Calculated properties

Compound  Symmetry  Method  Number of electrons outside the atoms per formula unit
Y3CuO  Cmcm, orthorhombic  r2SCAN  0.13